Within PBEsol, the (0 1 0) face of monoclinic intermetallic PtCu2 (space group #11) (6.8 Å slab) is found to have a density of states within about 0.2 eV of the Fermi level of 0.503 states/eV per atom.

Within PBE+D3(BJ), an atomically thin sheet of rhombohedral NbSSe (space group #160) (1 monolayer) is found to have a density of states within about 0.2 eV of the Fermi level of 0.906 states/eV per atom.

rhombohedral NbSTe (space group #160) was studied in LDA (VWN), where its density of states within about 0.2 eV of the Fermi level equals 1.050 states/eV per atom and its mean Fermi velocity equals 2.106 10⁵ m/s.

The (0 0 1) face of monoclinic cobalt nickel silicide (CoNiSi2) (space group #4) (13.4 Å slab) was studied in revPBE, where its density of states within about 0.2 eV of the Fermi level equals 0.496 states/eV per atom.

Within RPBE, the (0 0 1) face of orthorhombic nickel monogermanide (space group #62) (5.7 Å slab) is found to have a density of states within about 0.2 eV of the Fermi level of 0.521 states/eV per atom.

The (0 1 0) face of orthorhombic ordered Ta0.5Nb0.5 (space group #65) (13.9 Å slab) was studied in PBEsol, where its density of states within about 0.2 eV of the Fermi level equals 1.298 states/eV per atom.

Within PBE, the (110) surface of RuIr (space group P4/mmm) (3.8 Å film) is found to have a density of states within about 0.2 eV of the Fermi level of 1.900 states/eV per atom.

Within PBEsol, the (10-10) face of trigonal vanadium molybdenum nitride (VMoN2) (space group #164) (7.2 Å slab) is found to have a density of states within about 0.2 eV of the Fermi level of 0.638 states/eV per atom.

The (010) surface of AgInSn (space group Amm2) (3.5 Å film) was studied in PBE, where its density of states within about 0.2 eV of the Fermi level equals 0.623 states/eV per atom.

The (1 1 0) face of orthorhombic intermetallic IrNi2Au (space group #47) (4.3 Å slab) was studied in PBE, where its density of states within about 0.2 eV of the Fermi level equals 1.280 states/eV per atom, its spin polarisation near the Fermi level equals -36.06 % and its largest spin moment on one atom equals 0.941 μB.

Within rSCAN, the (1 1 1) face of fcc copper (10.5 Å slab) is found to have a density of states within about 0.2 eV of the Fermi level of 0.299 states/eV per atom.

Within PBE, the (1 0 0) face of MnP-type tungsten monophosphide (space group #62) (11.4 Å slab) is found to have a density of states within about 0.2 eV of the Fermi level of 0.486 states/eV per atom.

The (1 0 0) face of monoclinic cobalt palladium silicide (CoPdSi2) (space group #4) (13.9 Å slab) was studied in PBEsol, where its density of states within about 0.2 eV of the Fermi level equals 0.493 states/eV per atom.

Within r2SCAN, the (111) surface of L12 Pt3Fe (space group Pm-3m) (6.7 Å film) (remark: not the ground state) is found to have a density of states within about 0.2 eV of the Fermi level of 0.827 states/eV per atom, a spin polarisation near the Fermi level of -32.17 % and a largest spin moment on one atom of 3.510 μB.

Within LDA, the (001) surface of MnP (space group Pnma) (5.8 Å film) is found to have a density of states within about 0.2 eV of the Fermi level of 0.789 states/eV per atom, a spin polarisation near the Fermi level of -28.04 % and a largest spin moment on one atom of 2.380 μB.

Within PBE, the (001) surface of Hf2ZrC3 (space group Immm) (4.9 Å film) is found to have a density of states within about 0.2 eV of the Fermi level of 0.508 states/eV per atom.